Calculated properties

Q: What does GGA-PBEsol give for YNiSiN in P4/nmm?
A: The C33 is 336.3 GPa, the C44 is 101.3 GPa, the Poisson's ratio νH in the Hill approximation is 0.288, the longitudinal sound speed in the polycrystalline material is 6.768 km s⁻¹, the speed of sound (shear waves, polycrystal) is 3.692 km s⁻¹ and the Debye temperature ΘD from the average sound velocity is 517.3 K.

Q: What does GGA-PBEsol give for intermetallic Al2Pd3Zn in P4/mmm?
A: The C33 is 199.4 GPa, the C44 is 89.00 GPa, the Poisson's ratio νH in the Hill approximation is 0.354, the longitudinal sound speed in the polycrystalline material is 5.259 km s⁻¹, the speed of sound (shear waves, polycrystal) is 2.503 km s⁻¹ and the Debye temperature ΘD from the average sound velocity is 348.1 K.

Task: estimate the GGA-PBEsol result for CaZnSi2N4 in I-4.
Answer: C33 150.5 GPa, C44 125.8 GPa, Poisson's ratio νH in the Hill approximation 0.300, longitudinal sound speed in the polycrystalline material 8.022 km s⁻¹, speed of sound (shear waves, polycrystal) 4.284 km s⁻¹ and Debye temperature ΘD from the average sound velocity 637.3 K

Q: What does r²SCAN give for La2Ag6AlGa3 in P-6m2?
A: The C33 is 134.8 GPa, the C44 is 38.25 GPa, the Poisson's ratio νH in the Hill approximation is 0.357, the longitudinal sound speed in the polycrystalline material is 3.903 km s⁻¹, the speed of sound (shear waves, polycrystal) is 1.840 km s⁻¹ and the Debye temperature ΘD from the average sound velocity is 225.8 K.